DFT results

- PdVO3 in P-1, No. 2: r2SCAN+U shear modulus G 65 GPa, Young's modulus 171 GPa
- CaTa4O11 in P6322, No. 182: r2SCANh net spin moment 0.00 μB per atom
- ZnIn2TeS3 in P2/m, No. 10: HSE06, with r2SCAN's spin-orbit correction calculated photodiode band gap 1.55 eV
- Ti4MoTe4 in I4/m, No. 87: PBEsol K0 78 GPa
- Ag2GeTeS2 in Cc, No. 9: r²SCAN average volume per atom 25.0 Å3/atom
- rocksalt zinc(II) oxide in Fm-3m, No. 225: B3LYP net spin moment 0.00 μB per atom; vs experimental value: ZnO (P63mc): saturation moment per atom 0.0045 μB (298 K, defect-induced, 480 nm sputtered oxygen-tuned film; thicker films diamagnetic, SQUID magnetometry)
- Fe5Co3 in Im-3m, No. 229: r²SCAN K0 207 GPa
- Bi2GeTe4 in R3m, No. 160: r2SCAN+rVV10 density ρ 7.28 g/cm³, formation energy with respect to competing phases 33 meV per atom, E_coh 2.92 eV per atom; vs experimental value: Bi2GeTe4 (hexagonal, R-3m): density 7.54 g/cm³ (experimental density)
- Hg2BeTe3 in Cmc21, No. 36: r2SCAN, of the electrons alone, at long wavelengths double refraction 0.092, index of refraction 3.220
- Sr3Ag11 in Immm: PBEsol net spin moment 0.00 μB per atom
- Ca2CuFeO3Se in P4/nmm, No. 129: r²SCAN K0 103 GPa
- RbScPo2 in R-3m: HSE06 net spin moment 0.00 μB per atom